Relaxed structures from a DFT study of interstitial C near the interface of Al2O3 on 4H-SiC(0001)

They can include metastable forms and reference structures, such as a clean host or a free molecule. Learned potentials proposed many of the starting structures, and made any amorphous part.

A periodic cell (Al50C76H4O81Si75, charge -1, net moment 1 μB), relaxed in r2SCAN:
286
Lattice="11.0974 0 0 -0.4268 11.0892 0 0.2194 0.2714 24.2736" pbc="T T T"
C 8.182 0.8 0.179
C 10.324 3.074 0.232
C 4.279 4.427 0.194
C 5.593 9.604 0.245
C 0.052 0.065 0.265
C 5.172 1.491 0.319
C 2.216 2.314 0.343
C 7.308 3.737 0.25
C 6.483 6.635 0.288
C 3.426 7.499 0.256
C 0.446 8.165 0.26
C 8.699 8.889 0.312
C 1.295 5.219 0.418
C 9.454 5.956 0.468
C 2.621 10.371 0.553
Si 6.484 0.248 0.827
Si 8.605 2.513 0.818
Si 5.597 3.243 0.848
Si 4.73 6.173 0.772
Si 6.893 8.38 0.829
Si 3.479 1.014 0.94
Si 0.462 1.816 0.855
Si 7.725 5.427 0.942
Si 1.719 6.991 0.897
Si 0.887 9.873 0.885
Si 9.004 10.673 0.879
Si 2.636 4.019 1.007
Si 9.921 7.669 1.034
Si 3.935 9.162 0.955
Si 10.705 4.717 1.079
C 4.721 6.199 2.727
C 6.456 0.274 2.753
C 3.461 1.042 2.826
C 0.481 1.773 2.773
C 8.593 2.503 2.756
C 5.59 3.241 2.765
C 7.724 5.443 2.827
C 1.747 6.941 2.805
C 6.904 8.408 2.753
C 3.899 9.15 2.837
C 0.881 9.895 2.805
C 9.008 10.639 2.783
C 2.608 3.995 2.861
C 10.709 4.713 2.912
C 9.874 7.674 2.884
Si 1.747 0.529 3.414
Si 9.861 1.276 3.402
Si 6.88 2.003 3.379
Si 3.9 2.756 3.441
Si 6.003 4.965 3.4
Si 3.037 5.728 3.431
Si 8.152 7.173 3.436
Si 5.182 7.909 3.394
Si 2.175 8.667 3.427
Si 10.283 9.414 3.443
Si 7.301 10.137 3.396
Si 4.325 10.883 3.417
Si 0.902 3.477 3.465
Si 8.987 4.208 3.458
Si 0.056 6.448 3.483
C 1.742 0.525 5.316
C 9.855 1.271 5.312
C 6.866 2.001 5.294
C 3.887 2.748 5.333
C 0.897 3.477 5.349
C 8.992 4.215 5.346
C 6.004 4.962 5.306
C 3.028 5.708 5.33
C 8.143 7.176 5.329
C 5.166 7.908 5.304
C 2.167 8.655 5.324
C 10.276 9.406 5.333
C 7.291 10.131 5.301
C 4.307 10.877 5.314
C 0.042 6.439 5.36
Si 6.439 0.275 5.922
Si 3.451 1.017 5.932
Si 0.466 1.751 5.945
Si 8.563 2.491 5.941
Si 5.595 3.238 5.933
Si 7.71 5.452 5.944
Si 4.735 6.191 5.941
Si 9.849 7.677 5.946
Si 6.864 8.408 5.935
Si 3.88 9.145 5.926
Si 0.89 9.886 5.939
Si 8.992 10.634 5.932
Si 2.606 3.978 5.952
Si 10.705 4.709 5.961
Si 1.747 6.931 5.958
C 6.425 0.266 7.812
C 3.445 1.014 7.821
C 0.463 1.748 7.833
C 8.552 2.489 7.835
C 5.592 3.237 7.827
C 2.599 3.97 7.844
C 10.698 4.706 7.848
C 7.713 5.454 7.832
C 4.729 6.185 7.832
C 1.735 6.915 7.844
C 9.842 7.675 7.826
C 6.853 8.405 7.823
C 3.865 9.14 7.823
C 0.886 9.871 7.826
C 8.985 10.63 7.821
Si 8.119 0.761 8.45
Si 5.156 1.508 8.437
Si 2.586 10.382 8.45
Si 10.703 11.104 8.437
Si 2.174 2.244 8.461
Si 10.265 2.972 8.45
Si 7.288 3.743 8.478
Si 4.309 4.459 8.465
Si 1.311 5.189 8.479
Si 9.417 5.956 8.463
Si 6.434 6.679 8.467
Si 3.441 7.41 8.454
Si 0.449 8.143 8.463
Si 8.555 8.901 8.452
Si 5.571 9.628 8.452
C 8.092 0.753 10.349
C 5.152 1.513 10.312
C 10.249 2.957 10.331
C 9.423 5.971 10.34
C 3.419 7.391 10.343
C 8.539 8.907 10.337
C 5.543 9.613 10.348
C 10.701 11.087 10.316
C 2.177 2.244 10.379
C 7.291 3.761 10.402
C 4.308 4.446 10.367
C 1.303 5.163 10.387
C 6.431 6.676 10.355
C 0.445 8.123 10.363
C 2.574 10.387 10.352
Si 0.45 1.729 10.907
Si 8.536 2.477 10.919
Si 3.828 9.109 10.923
Si 0.871 9.847 10.944
Si 8.975 10.63 10.901
Si 6.375 0.245 10.964
Si 3.466 1.023 10.963
Si 5.594 3.219 10.976
Si 2.605 3.964 10.984
Si 10.66 4.697 10.96
Si 7.744 5.51 11.038
Si 4.729 6.183 10.958
Si 1.72 6.879 10.978
Si 9.817 7.691 10.989
Si 6.825 8.401 10.99
H 0.461 1.675 12.383
O 10.53 4.66 12.543
H 4.689 6.174 12.452
O 9.081 10.72 12.535
O 6.155 0.211 12.591
O 3.621 1.079 12.643
O 8.463 2.431 12.583
O 5.581 3.106 12.644
O 1.799 6.835 12.639
O 6.833 8.309 12.607
O 3.662 9.154 12.562
O 0.816 9.644 12.586
O 2.761 3.974 12.661
O 7.915 5.714 12.668
O 9.665 7.888 12.662
Al 4.17 10.701 13.405
Al 8.035 7.379 13.512
Al 9.601 1.074 13.715
Al 3.946 2.799 13.665
Al 9.362 4.066 13.706
Al 1.961 8.456 13.676
Al 10.178 9.456 13.661
Al 6.895 2.313 13.833
Al 2.585 5.42 13.934
O 10.357 2.618 14.166
O 10.533 11.137 14.366
O 7.956 0.893 14.489
O 8.43 9.129 14.541
O 2.656 10.137 14.528
O 7.753 3.739 14.611
O 5.202 1.893 14.708
O 2.902 7.093 14.708
O 0.388 8.657 14.75
O 2.102 1.805 14.762
O 3.942 4.365 14.753
O 5.178 10.115 14.809
Al 6.985 10.333 14.801
Al 1.157 11.169 14.828
O 1.272 4.618 14.947
Al 0.742 2.888 15.061
O 9.768 5.191 15.084
O 7.697 6.843 15.222
Al 7.937 5.123 15.766
Al 0.148 5.556 15.978
Al 3.918 9.555 15.982
Al 8.116 8.381 16.262
Al 4.908 1.396 16.356
Al 4.471 4.412 16.438
Al 2.902 7.173 16.478
O 7.14 9.92 16.518
O 0.651 10.732 16.545
O 11.052 2.482 16.647
O 1.055 6.905 16.643
Al 0.416 8.618 16.591
O 6.272 4.384 16.74
O 4.578 7.959 16.789
O 2.37 8.91 16.793
O 3.564 11.096 16.849
O 9.739 8.41 17.017
O 6.421 1.316 17.202
O 4.12 2.802 17.169
O 8.868 5.142 17.343
O 3.281 5.548 17.265
Al 0.329 1.006 17.516
O 0.329 4.795 17.625
Al 10.024 3.658 17.74
O 7.295 7.513 17.744
Al 2.037 10.52 17.746
Al 6.852 2.979 17.796
O 8.55 2.66 17.962
Al 6.731 10.869 18.074
O 1.953 1.174 18.24
Al 5.634 7.952 18.237
Al 1.863 5.277 18.394
Al 8.616 6.521 18.403
O 0.592 9.049 18.53
O 10.238 0.389 18.61
Al 3.287 2.234 18.627
O 5.375 9.726 18.632
Al 9.95 9.096 18.953
C 8.06 9.678 19.04
O 2.321 3.657 19.182
O 10.481 2.913 19.314
O 2.623 10.117 19.331
Al 9.127 1.585 19.408
O 6.133 3.576 19.388
O 4.539 1.252 19.531
O 9.757 7.318 19.47
O 7.297 1.077 19.593
O 5.371 6.605 19.568
O 1.712 6.53 19.685
Al 4.261 10.507 19.747
O 8.102 5.561 19.803
Al 1.805 8.484 19.794
Al 6.429 5.217 20.002
Al 0.902 3.026 20.094
O 7.505 9.204 20.102
Al 5.934 2.111 20.468
O 3.46 8.312 20.529
O 1.352 1.553 20.945
O 10.088 9.765 20.87
Al 9.397 6.292 20.97
Al 4.406 7.043 21.124
O 9.569 1.258 21.2
O 0.684 4.318 21.218
Al 11.103 0.341 21.43
O 4.396 2.739 21.537
Al 1.506 5.917 21.457
O 1.333 8.92 21.5
O 4.653 10.359 21.455
O 3.408 5.604 21.64
Al 8.534 9.159 21.61
O 6.424 5.172 21.835
O 10.97 6.816 21.781
Al 2.915 1.613 21.92
O 7.162 2.378 21.883
O 8.295 7.355 21.854
O 9.231 4.687 22.04
O 5.733 7.903 21.972
Al 2.973 9.484 22.041
O 7.371 10.397 22.208
Al 8.278 1.007 22.43
Al 5.799 9.642 22.541
O 2.521 11.116 22.45
Al 7.641 3.976 22.557
Al 3.929 4.152 22.614
Al 6.863 6.776 22.645
Al 0.042 8.444 22.614
Al 10.842 4.265 22.755
O 11.284 0.33 23.116
O 3.468 8.107 23.107
O 2.591 2.882 23.151
O 9.446 9.077 23.185
O 1.229 5.309 23.264
H 5.36 1.746 23.498
H 9.704 6.285 23.654

A periodic cell (Al50C76H4O81Si75, charge +2), relaxed in r2SCAN:
286
Lattice="11.0974 0 0 -0.4268 11.0892 0 0.2194 0.2714 24.2736" pbc="T T T"
C 8.151 0.869 0.157
C 10.302 3.152 0.237
C 7.286 3.806 0.207
C 4.235 4.513 0.225
C 6.449 6.73 0.241
C 0.051 0.181 0.344
C 5.14 1.577 0.328
C 0.422 8.245 0.253
C 8.671 9.003 0.281
C 5.527 9.688 0.274
C 2.18 2.384 0.417
C 1.257 5.305 0.408
C 9.425 6.045 0.439
C 3.402 7.599 0.359
C 2.565 10.527 0.416
Si 6.446 0.328 0.839
Si 8.574 2.591 0.814
Si 5.573 3.331 0.85
Si 4.705 6.256 0.808
Si 6.852 8.469 0.819
Si 7.692 5.509 0.914
Si 1.687 7.062 0.929
Si 0.846 9.944 0.947
Si 8.975 10.766 0.875
Si 3.484 1.135 1.042
Si 0.414 1.93 0.968
Si 2.603 4.117 1.04
Si 9.882 7.753 1.019
Si 3.891 9.266 1.017
Si 10.672 4.806 1.081
C 8.571 2.574 2.744
C 4.708 6.278 2.738
C 6.885 8.486 2.735
C 6.439 0.351 2.753
C 0.461 1.862 2.83
C 5.574 3.318 2.762
C 7.701 5.517 2.799
C 1.723 7.016 2.818
C 0.875 9.97 2.819
C 9.001 10.722 2.768
C 3.445 1.117 2.874
C 2.583 4.075 2.878
C 10.685 4.791 2.907
C 9.848 7.753 2.862
C 3.86 9.255 2.861
Si 9.833 1.353 3.426
Si 6.862 2.079 3.388
Si 5.99 5.038 3.408
Si 8.128 7.243 3.429
Si 5.162 7.991 3.399
Si 10.262 9.485 3.449
Si 7.287 10.211 3.395
Si 1.728 0.607 3.455
Si 3.887 2.843 3.467
Si 0.881 3.568 3.501
Si 8.963 4.281 3.455
Si 3.022 5.804 3.451
Si 0.029 6.522 3.489
Si 2.155 8.735 3.461
Si 4.318 10.964 3.459
C 1.73 0.584 5.334
C 9.839 1.33 5.319
C 6.854 2.061 5.295
C 3.876 2.812 5.345
C 8.977 4.274 5.339
C 5.995 5.022 5.305
C 3.018 5.771 5.337
C 8.129 7.233 5.318
C 5.153 7.973 5.299
C 2.155 8.713 5.338
C 10.264 9.465 5.328
C 7.282 10.19 5.293
C 4.3 10.94 5.334
C 0.884 3.543 5.367
C 0.025 6.5 5.357
Si 6.435 0.333 5.932
Si 3.443 1.079 5.948
Si 8.55 2.55 5.949
Si 5.587 3.297 5.943
Si 7.698 5.509 5.949
Si 4.728 6.25 5.946
Si 9.834 7.732 5.949
Si 6.853 8.465 5.934
Si 3.871 9.203 5.939
Si 8.981 10.689 5.938
Si 0.452 1.812 5.958
Si 2.596 4.04 5.969
Si 10.688 4.769 5.969
Si 1.732 6.986 5.967
Si 0.876 9.942 5.952
C 6.425 0.309 7.816
C 3.441 1.058 7.826
C 0.457 1.79 7.837
C 8.547 2.533 7.837
C 5.589 3.279 7.831
C 10.69 4.748 7.847
C 7.705 5.498 7.835
C 4.727 6.228 7.831
C 1.727 6.954 7.843
C 9.834 7.715 7.824
C 6.847 8.448 7.819
C 3.862 9.181 7.826
C 0.879 9.914 7.827
C 8.981 10.671 7.82
C 2.595 4.013 7.852
Si 8.119 0.8 8.449
Si 5.154 1.549 8.437
Si 3.436 7.444 8.447
Si 8.549 8.939 8.448
Si 2.582 10.421 8.445
Si 10.698 11.144 8.438
Si 2.169 2.283 8.464
Si 10.26 3.013 8.451
Si 7.285 3.782 8.482
Si 4.309 4.5 8.47
Si 1.302 5.224 8.481
Si 9.412 5.992 8.464
Si 6.429 6.724 8.473
Si 0.444 8.182 8.457
Si 5.57 9.669 8.453
C 8.102 0.774 10.348
C 5.156 1.537 10.311
C 10.253 2.98 10.329
C 9.423 5.987 10.34
C 3.418 7.409 10.329
C 8.54 8.928 10.332
C 2.577 10.41 10.342
C 10.704 11.114 10.316
C 2.179 2.263 10.378
C 7.295 3.779 10.408
C 4.314 4.471 10.372
C 1.298 5.179 10.388
C 6.43 6.712 10.368
C 0.448 8.15 10.351
C 5.546 9.642 10.356
Si 6.386 0.275 10.949
Si 3.469 1.039 10.946
Si 0.451 1.753 10.906
Si 8.548 2.494 10.914
Si 3.825 9.123 10.895
Si 0.877 9.873 10.93
Si 8.984 10.644 10.891
Si 5.599 3.238 10.975
Si 2.609 3.98 10.972
Si 10.657 4.711 10.97
Si 7.739 5.528 11.03
Si 4.726 6.21 10.96
Si 1.719 6.895 10.956
Si 9.826 7.704 10.957
Si 6.832 8.435 11.002
H 0.458 1.694 12.386
H 4.678 6.204 12.456
O 3.656 9.145 12.538
O 9.101 10.687 12.534
O 6.2 0.25 12.597
O 3.639 1.065 12.635
O 8.5 2.407 12.586
O 5.598 3.074 12.646
O 10.517 4.632 12.558
O 1.798 6.83 12.615
O 9.699 7.862 12.63
O 6.874 8.383 12.64
O 0.845 9.671 12.581
O 2.777 3.948 12.65
O 7.887 5.719 12.659
Al 4.189 10.692 13.368
Al 8.078 7.345 13.474
Al 3.988 2.744 13.634
Al 2.006 8.413 13.605
Al 10.222 9.41 13.611
Al 9.632 1.005 13.732
Al 9.38 3.96 13.702
Al 6.916 2.202 13.777
Al 2.612 5.341 13.905
O 10.373 2.545 14.219
O 10.548 11.066 14.395
O 7.982 0.786 14.477
O 8.508 9.034 14.508
O 2.712 10.094 14.523
O 7.765 3.636 14.605
Al 7.014 10.18 14.566
O 5.241 1.801 14.708
O 3.964 4.266 14.74
O 2.954 7.006 14.664
O 0.439 8.603 14.688
O 5.217 9.996 14.705
O 2.137 1.716 14.775
Al 1.188 11.088 14.768
O 1.303 4.519 14.945
Al 0.781 2.785 15.069
O 9.767 5.096 15.117
O 7.756 6.764 15.197
Al 7.953 5.027 15.715
Al 0.17 5.449 15.942
Al 3.96 9.431 15.853
Al 8.169 8.28 16.187
Al 4.986 1.315 16.353
Al 4.497 4.286 16.405
Al 2.918 7.048 16.417
O 7.124 9.785 16.372
Al 0.461 8.553 16.485
O 0.792 10.643 16.517
O 1.049 6.818 16.59
O 11.129 2.32 16.695
O 6.287 4.299 16.718
O 2.402 8.783 16.703
O 4.601 7.881 16.752
O 3.767 10.929 16.877
O 9.779 8.47 16.983
O 4.161 2.678 17.185
O 3.302 5.423 17.215
O 6.5 1.287 17.289
O 8.789 4.861 17.384
Al 0.523 0.864 17.539
O 0.321 4.678 17.602
O 7.299 7.347 17.671
Al 2.191 10.342 17.682
Al 6.981 3.016 17.809
Al 10.1 3.468 17.784
Al 6.728 10.745 17.761
O 8.607 2.46 18.241
Al 5.665 7.844 18.152
O 2.148 0.929 18.338
Al 1.902 5.07 18.315
Al 8.58 6.336 18.351
O 0.652 8.972 18.496
O 10.019 11.208 18.596
Al 3.388 2.117 18.671
O 8.153 9.507 18.709
O 5.583 9.624 18.704
Al 9.992 9.024 18.829
O 2.386 3.509 19.187
O 2.924 9.663 19.161
O 10.719 2.664 19.316
O 9.74 7.243 19.317
Al 9.446 1.359 19.442
O 6.188 3.585 19.369
O 7.786 0.229 19.484
O 1.761 6.377 19.51
Al 1.859 8.215 19.513
O 4.732 1.22 19.611
O 5.232 6.655 19.574
Al 4.36 10.486 19.695
O 8.031 5.591 19.828
C 7.794 10.064 19.784
Al 6.351 5.265 20.02
Al 1.057 2.911 20.229
Al 5.742 2.398 20.645
O 9.98 9.579 20.697
Al 9.384 6.413 20.914
O 1.418 1.353 21.021
O 2.742 8.01 21.025
O 9.647 0.985 21.248
O 0.732 4.304 21.218
Al 4.248 7.079 21.154
Al 1.551 5.974 21.407
O 4.338 10.187 21.42
Al 10.804 11.074 21.42
O 4.546 3.092 21.587
O -0.031 7.014 21.624
Al 8.398 9.322 21.567
O 7.266 2.392 21.71
O 3.369 5.621 21.679
O 8.225 7.529 21.725
O 6.457 5.255 21.83
O 1.036 9.752 21.773
O 5.633 7.948 21.871
O 9.273 4.826 22.013
Al 2.773 9.496 22.168
O 7.108 10.446 22.192
Al 8.244 0.998 22.436
Al 7.671 4.051 22.509
Al 6.821 6.873 22.589
Al -0.012 8.532 22.626
Al 5.556 9.634 22.615
Al 2.094 1.288 22.66
Al 3.87 4.213 22.679
Al 10.859 4.327 22.756
O 9.423 9.329 23.105
O 0.469 0.691 23.154
O 2.543 2.902 23.181
O 1.176 5.43 23.242
O 3.555 8.31 23.239
O 2.768 11.071 23.185
H 5.262 1.829 23.51
H 9.686 6.349 23.624

A periodic cell (Al50C76H4O81Si75, charge +1, net moment 1 μB), relaxed in r2SCAN:
286
Lattice="11.0974 0 0 -0.4268 11.0892 0 0.2194 0.2714 24.2736" pbc="T T T"
C 8.173 0.785 0.136
C 10.316 3.065 0.231
C 7.305 3.738 0.226
C 4.268 4.428 0.187
C 5.578 9.616 0.189
C 0.049 0.075 0.284
C 5.165 1.504 0.32
C 6.461 6.638 0.281
C 3.405 7.5 0.289
C 0.45 8.171 0.274
C 8.7 8.898 0.292
C 2.58 10.465 0.295
C 2.202 2.322 0.381
C 1.28 5.219 0.392
C 9.447 5.962 0.451
Si 6.476 0.255 0.813
Si 8.596 2.509 0.806
Si 4.716 6.175 0.79
Si 6.88 8.383 0.804
Si 0.448 1.823 0.89
Si 5.597 3.258 0.851
Si 7.717 5.432 0.933
Si 1.706 6.982 0.919
Si 3.912 9.191 0.908
Si 0.866 9.888 0.9
Si 8.997 10.677 0.872
Si 3.482 1.062 0.989
Si 2.625 4.036 1.011
Si 9.91 7.669 1.032
Si 10.693 4.719 1.069
C 6.454 0.282 2.732
C 8.585 2.506 2.738
C 4.712 6.208 2.725
C 6.896 8.425 2.723
C 3.457 1.043 2.832
C 0.476 1.786 2.786
C 5.586 3.253 2.758
C 7.717 5.452 2.812
C 1.735 6.944 2.808
C 3.874 9.187 2.782
C 0.897 9.91 2.787
C 9.009 10.652 2.767
C 2.601 4.008 2.858
C 10.702 4.721 2.899
C 9.867 7.685 2.871
Si 1.74 0.543 3.428
Si 9.853 1.288 3.406
Si 6.876 2.013 3.375
Si 3.897 2.772 3.445
Si 6 4.978 3.402
Si 3.03 5.737 3.44
Si 8.142 7.184 3.427
Si 5.168 7.93 3.368
Si 2.17 8.674 3.424
Si 10.282 9.425 3.434
Si 7.3 10.148 3.387
Si 4.328 10.894 3.419
Si 0.894 3.492 3.474
Si 8.98 4.216 3.451
Si 0.044 6.454 3.486
C 1.74 0.536 5.317
C 9.851 1.283 5.307
C 6.863 2.012 5.285
C 3.883 2.759 5.327
C 0.893 3.491 5.349
C 8.988 4.226 5.335
C 6 4.976 5.3
C 3.024 5.72 5.329
C 8.137 7.19 5.315
C 5.157 7.928 5.278
C 2.167 8.667 5.314
C 10.278 9.42 5.318
C 7.29 10.144 5.287
C 4.307 10.888 5.306
C 0.035 6.451 5.356
Si 6.439 0.287 5.92
Si 3.45 1.029 5.934
Si 0.461 1.765 5.948
Si 8.56 2.503 5.94
Si 5.593 3.25 5.932
Si 7.707 5.465 5.939
Si 4.732 6.208 5.935
Si 9.844 7.691 5.943
Si 6.858 8.422 5.926
Si 3.877 9.159 5.925
Si 0.888 9.898 5.941
Si 8.991 10.646 5.929
Si 2.602 3.991 5.955
Si 10.699 4.722 5.963
Si 1.742 6.944 5.958
C 6.425 0.28 7.807
C 3.445 1.027 7.818
C 0.461 1.761 7.831
C 8.552 2.503 7.83
C 5.591 3.25 7.821
C 2.598 3.984 7.841
C 10.696 4.72 7.845
C 7.712 5.469 7.824
C 4.728 6.203 7.824
C 1.733 6.931 7.84
C 9.839 7.691 7.82
C 6.849 8.419 7.813
C 3.864 9.154 7.818
C 0.885 9.884 7.824
C 8.983 10.643 7.815
Si 8.119 0.775 8.447
Si 5.157 1.522 8.436
Si 10.263 2.987 8.45
Si 8.552 8.916 8.448
Si 5.569 9.642 8.45
Si 2.586 10.395 8.45
Si 10.702 11.117 8.436
Si 2.173 2.258 8.461
Si 7.288 3.758 8.471
Si 4.309 4.475 8.46
Si 1.31 5.203 8.476
Si 9.415 5.972 8.461
Si 6.433 6.693 8.462
Si 3.44 7.425 8.452
Si 0.447 8.157 8.463
C 8.094 0.77 10.348
C 5.155 1.527 10.311
C 10.25 2.974 10.332
C 9.423 5.989 10.339
C 3.42 7.407 10.342
C 8.537 8.924 10.335
C 5.543 9.629 10.348
C 10.701 11.101 10.316
C 2.178 2.258 10.377
C 7.293 3.777 10.393
C 4.309 4.461 10.361
C 1.305 5.18 10.383
C 6.432 6.69 10.352
C 0.444 8.139 10.366
C 2.575 10.401 10.353
Si 0.451 1.743 10.905
Si 8.536 2.495 10.912
Si 3.829 9.124 10.925
Si 0.872 9.864 10.945
Si 8.975 10.646 10.898
Si 6.379 0.26 10.964
Si 3.468 1.038 10.961
Si 5.597 3.236 10.964
Si 2.606 3.979 10.978
Si 10.665 4.716 10.957
Si 7.745 5.522 11.031
Si 4.729 6.197 10.955
Si 1.722 6.894 10.976
Si 9.816 7.71 10.988
Si 6.824 8.414 10.987
H 0.466 1.684 12.382
O 10.545 4.692 12.542
H 4.689 6.186 12.45
O 9.081 10.739 12.538
O 6.17 0.224 12.597
O 3.632 1.095 12.644
O 8.458 2.461 12.581
O 5.59 3.13 12.636
O 1.806 6.849 12.642
O 6.833 8.315 12.605
O 3.663 9.174 12.57
O 0.818 9.662 12.593
O 2.765 3.989 12.659
O 7.925 5.714 12.668
O 9.656 7.918 12.669
Al 4.185 10.722 13.4
Al 8.036 7.384 13.492
Al 3.966 2.828 13.641
Al 10.173 9.492 13.648
Al 9.605 1.099 13.711
Al 9.364 4.088 13.684
Al 1.952 8.47 13.669
Al 6.906 2.347 13.818
Al 2.587 5.439 13.923
O 10.362 2.644 14.145
O 10.529 11.161 14.376
O 7.964 0.937 14.505
O 2.665 10.151 14.548
O 7.761 3.762 14.627
O 8.4 9.183 14.569
O 5.213 1.918 14.697
O 3.957 4.392 14.744
O 2.878 7.112 14.728
O 2.113 1.808 14.774
O 0.365 8.692 14.759
O 5.188 10.149 14.84
Al 6.991 10.388 14.82
Al 1.152 11.182 14.83
Al 0.75 2.889 15.031
O 1.289 4.621 14.958
O 9.785 5.199 15.086
O 7.75 6.874 15.221
Al 7.989 5.152 15.752
Al 0.161 5.544 15.984
Al 3.887 9.566 15.96
Al 8.113 8.421 16.25
Al 4.903 1.413 16.326
Al 4.476 4.431 16.425
Al 2.858 7.181 16.492
O 11.042 2.455 16.613
Al 0.392 8.661 16.585
O 7.172 10.005 16.584
O 0.668 10.764 16.564
O 0.99 6.933 16.657
O 6.28 4.422 16.767
O 4.55 7.986 16.814
O 2.342 8.919 16.796
O 3.596 11.099 16.893
O 4.118 2.811 17.149
O 9.693 8.593 17.091
O 6.426 1.386 17.193
O 3.268 5.553 17.271
O 8.907 5.13 17.357
Al 0.34 1.03 17.556
O 0.364 4.758 17.645
Al 10.093 3.606 17.745
O 7.277 7.472 17.691
Al 6.897 3.039 17.78
Al 2.038 10.502 17.758
Al 6.649 10.956 18.024
O 8.589 2.683 18.097
Al 5.639 7.925 18.22
O 1.969 1.149 18.314
Al 1.895 5.215 18.418
Al 8.613 6.528 18.387
O 9.776 11.278 18.516
Al 3.333 2.212 18.605
O 0.58 9.087 18.561
O 5.43 9.737 18.665
Al 9.931 9.313 18.9
O 7.969 9.693 18.998
O 10.709 2.616 19.194
O 2.399 3.614 19.227
O 2.672 10.035 19.323
Al 9.191 1.483 19.403
O 6.164 3.553 19.4
O 7.364 0.946 19.548
O 4.606 1.241 19.499
O 5.346 6.573 19.549
O 9.623 7.481 19.477
O 1.669 6.472 19.684
Al 4.263 10.534 19.701
O 8.12 5.585 19.807
Al 1.729 8.478 19.82
C 7.507 8.973 19.882
Al 6.446 5.209 19.987
Al 1.041 2.861 20.132
Al 5.965 2.094 20.459
O 3.292 8.171 20.657
O 9.989 9.814 20.767
O 1.534 1.368 21.025
Al 9.402 6.336 20.968
Al 4.38 6.951 21.094
O 9.636 1.236 21.201
O 0.684 4.193 21.2
Al 1.519 5.813 21.427
O 4.505 10.321 21.442
Al 11.149 0.254 21.467
O 1.251 9.209 21.52
O 4.431 2.581 21.619
O 3.417 5.49 21.605
Al 8.553 9.11 21.631
O 11.033 6.869 21.712
O 7.213 2.361 21.822
O 6.427 5.157 21.815
O 8.307 7.334 21.939
O 5.686 7.88 21.939
O 9.26 4.697 22.015
O 7.308 10.369 22.023
Al 2.986 1.467 22.131
Al 2.963 9.365 22.069
Al 8.29 0.979 22.392
Al 7.667 3.973 22.535
Al 5.755 9.622 22.501
Al 3.945 4.081 22.626
Al 10.844 4.197 22.745
Al 6.824 6.761 22.65
Al 0.091 8.428 22.658
O 2.74 10.98 23.04
O 0.353 0.383 23.129
O 3.414 8.031 23.136
O 2.589 2.839 23.178
O 1.208 5.288 23.23
O 9.494 9.163 23.153
H 5.361 1.77 23.5
H 9.696 6.277 23.637
